Calculated properties

PBEsol gives polar orthorhombic (Pca21) HfO₂ with Lu on 12.5% of the cation sites and compensating vacancies on 3.12% of the O sites (stress-free, one quasi-random Hf28Lu4O62 cell, uniform polarization reversal with oxygen crossing the cation planes, through Pbcm) (remark: the same calculation in r2SCAN+rVV10 missed its lab check; real films switch at far lower fields) an intrinsic switching field from the maximum slope of the energy path, forward of 20.9 MV/cm and an intrinsic switching field from the maximum slope of the energy path, backward of 27.1 MV/cm. LDA predicts that perovskite SrHfO3 with 2 N for O and 1 O vacancy in 8 formula units (lowest arrangement found, stress-free, space group P1, pseudocubic axes a ≤ b ≤ c, single domain at 0 K and fixed strain) (remark: the same calculation in r2SCAN+rVV10 missed its lab check) has a lowest eigenvalue of ε(0) of 24.0, a principal static dielectric constant ε2 (ε1 ≤ ε2 ≤ ε3) of 26.8 and a static dielectric constant εs (largest principal component) of 33.9. PBEsol on HSE06 geometries gives boron substituting for carbon (B_C) in 3C-carborundum [F4̄3m, cubic] (3C polytype, charge +1, spin 1, about C3v symmetry, nucleus: C with 4 Si at 1.87 to 1.89 Å, 3.08 Å from the atom with the most spin, mean of 3 alike) (remark: the ground state is unsure) a ¹³C isotropic hyperfine parameter a_iso of 0.85 MHz, a ¹³C anisotropic hyperfine parameter b (A∥ = a + 2b) of 1.55 MHz and a spin density integrated over the atom's Voronoi cell of 0.030 electrons. HSE06 (partly with r²SCAN force constants) + T-matrix and Boltzmann transport predicts that molybdenum substituting for gallium (Mo_Ga) in zinc-blende gallium monophosphide [F4̄3m, cubic] (charge +1, 2 unpaired electrons, no free-carrier scattering, 1e20 defects/cm³) (remark: the same calculation in r2SCAN missed its lab check on dopants that give free carriers; the defect's scattering is probably a little low; leaves out scattering by the defect's spin or reorientation; from a small supercell, whose images affect the defect strongly) has a κL (300 K, boundary MFP 20 nm) of 6.92 W/(m K), a κL (300 K, boundary MFP 100 nm) of 16.3 W/(m K) and a κL (300 K, boundary MFP 1000 nm) of 37.2 W/(m K). transition-state theory on r²SCAN+rVV10 predicts that the reaction [C2H5O]* + Ru(tmm)(CO)3 → [C2H5O]Ru(tmm)(CO)2* + CO (Ru(tmm)(CO)3 = tricarbonyl(trimethylenemethane)ruthenium) at a full inhibitor layer of ethanol (bound by EtOH + OH* → C2H5O* + H2O; 4.7 per nm²) on amorphous Ta₂O₅ film surface with an areal OH density of 4.7/nm² (1.27 nm² cell, gas at 10 Pa) (remark: not checked against measurements; from a constrained structure, not a true saddle; one patch of a glass that a learned potential made; the slab has a lower form; the true top may be higher; with estimated vibrations) has an activation energy for reaction out of the adsorbed state from the Arrhenius equation at 250 °C of 2.07 eV, a log10 A (s⁻¹), reaction from the adsorbed state, 250 °C of 12.8, a log10[k(250 °C)/s⁻¹] for the adsorbed precursor state reacting of -7.2 and a log10 of the reaction probability per surface collision at 250 °C of -20.8. r²SCAN+rVV10 gives tetragonal (P42/nmc) HfO2 with La on 3.12% of the cation sites, Gd on 3.12% of the cation sites and compensating vacancies on 1.56% of the O sites (stress-free, one quasi-random Hf30LaGdO63 cell) (remark: the tetragonal cell is distorted, and is tetragonal only on average) a crystallographic density of 10.300 g/cm³ and an effective polar vibrational mode frequency of 250 1/cm. transition-state theory on rev-vdW-DF2//r²SCAN+rVV10 predicts that the reaction O-H* + Hf(NMe2)4 → O-Hf(NMe2)3* + HNMe2 (Hf(NMe2)4 = tetrakis(dimethylamido)hafnium) at a full inhibitor layer of butanethiol (bound by BuSH + OH* → C4H9S* + H2O; 3.3 per nm²) on amorphous HfO₂ film surface with an areal OH density of 6.7/nm² (1.19 nm² cell, gas at 10 Pa) (remark: not checked against measurements; no saddle was found; one patch of a glass that a learned potential made; the products lie above the transition state; with estimated vibrations) has a base-10 logarithm of the per-site net rate in s⁻¹ at 150 °C, assuming no competing reactions of -5.1, a base-10 logarithm of the per-site net rate in s⁻¹ at 250 °C, assuming no competing reactions of -5.5 and a base-10 logarithm of the per-site net rate in s⁻¹ at 350 °C, assuming no competing reactions of -5.8. HSE06 + transition-state theory with r²SCAN prefactors gives oxygen vacancy point defect in non-crystalline Ga₂O₃ (180-atom sample no. 4) (remark: a learned potential made the glass; not checked against measurements; corrected for the glass's own relaxation; a lower path may be missing) an Arrhenius activation energy of the defect diffusivity (q = +2, 100–400 °C) of 1.53 eV and a log₁₀(D₀ / cm² s⁻¹) for charge state +2, 100–400 °C of -1.5.